DFT results

## Gd$_{2}$ThC$_{2}$I [P-3m1, no. 164]
r2SCAN results
ρ: 8.67 g/cm³
energy relative to the most stable decomposition products: -11 meV atom⁻¹
cohesive energy E$_{c}$: 5.83 eV per atom
density of states at the Fermi level: 0.24 per eV per atom

## strontium nickel gallium oxide (Sr$_{6}$Ni$_{4}$Ga$_{2}$O$_{17}$) [Cc, no. 9], no spin
r2SCAN+U results
ρ: 5.53 g/cm³

## V2CP MAX phase [P63/mmc]
r2SCAN+rVV10 results
ρ: 5.49 g/cm³
energy relative to the most stable decomposition products: -30 meV atom⁻¹
cohesive energy E$_{c}$: 6.09 eV per atom
density of states at the Fermi level: 0.41 per eV per atom
experiment: density 5.38 g/cm³ (theoretical density from lattice parameters)

## CaZnF4 [I41/a]
r2SCAN results
ρ: 3.97 g/cm³
energy relative to the most stable decomposition products: 13 meV atom⁻¹
cohesive energy E$_{c}$: 4.56 eV per atom

## YCo$_{3}$ intermetallic [C2/m, no. 12]
r2SCAN results
ρ: 7.48 g/cm³
cohesive energy E$_{c}$: 4.67 eV per atom
density of states at the Fermi level: 0.77 per eV per atom

## Sc$_{2}$Ni$_{3}$Sn$_{2}$ intermetallic [P-4m2, no. 115]
r2SCAN results
ρ: 7.13 g/cm³
energy relative to the most stable decomposition products: -8 meV atom⁻¹
cohesive energy E$_{c}$: 4.67 eV per atom
density of states at the Fermi level: 0.54 per eV per atom

## NaBe$_{12}$S$_{12}$Cl [R3, no. 146]
r2SCAN results
ρ: 2.31 g/cm³
energy relative to the most stable decomposition products: 107 meV atom⁻¹

## Ba$_{4}$ZnN$_{3}$F [I4mm, no. 107]
r2SCAN+rVV10 results
ρ: 5.64 g/cm³
energy relative to the most stable decomposition products: 69 meV atom⁻¹
cohesive energy E$_{c}$: 4.07 eV per atom

## thallium aluminum fluoride (TlAlF$_{6}$) [P2$_{1}$/c, no. 14]
r2SCAN+rVV10 results
ρ: 5.64 g/cm³
energy relative to the most stable decomposition products: 47 meV atom⁻¹
cohesive energy E$_{c}$: 4.37 eV per atom

## K3ScAs2 [Ibam]
r2SCAN+rVV10 results
ρ: 2.60 g/cm³
cohesive energy E$_{c}$: 3.06 eV per atom

## CaTe [P63/mmc]
r2SCAN+rVV10 results
ρ: 4.31 g/cm³
energy relative to the most stable decomposition products: 42 meV atom⁻¹
cohesive energy E$_{c}$: 4.24 eV per atom
experiment: CaTe (B1, Fm-3m): density 4.33 g/cm³; CaTe (Fm-3m): cohesive energy 662 kJ/mol, or 3.43 eV per atom (heats of formation)

## perovskite mercury titanate [R-3c, no. 167]
r2SCAN results
ρ: 8.62 g/cm³
energy relative to the most stable decomposition products: 73 meV atom⁻¹
cohesive energy E$_{c}$: 4.82 eV per atom

## BaPd2Ga2 [I4/mmm]
PBEsol results
ρ: 7.71 g/cm³
density of states at the Fermi level: 0.54 per eV per atom

## scandium hafnium vanadium silicide (ScHfV$_{2}$Si$_{2}$) [I4mm, no. 107]
r2SCAN results
ρ: 6.49 g/cm³
energy relative to the most stable decomposition products: 52 meV atom⁻¹
cohesive energy E$_{c}$: 5.53 eV per atom
density of states at the Fermi level: 0.70 per eV per atom

## zirconium germanide (Zr$_{5}$Ge$_{3}$) [P6$_{3}$/mcm, no. 193]
r2SCAN results
ρ: 7.04 g/cm³
energy relative to the most stable decomposition products: -12 meV atom⁻¹
cohesive energy E$_{c}$: 5.89 eV per atom
density of states at the Fermi level: 0.42 per eV per atom
experiment: density 7.29 g/cm³ (Mn5Si3 type, x-ray density)

## La$_{2}$GeI$_{2}$ [R-3m, no. 166]
optB86b-vdW results
ρ: 5.43 g/cm³
energy relative to the most stable decomposition products: -9 meV atom⁻¹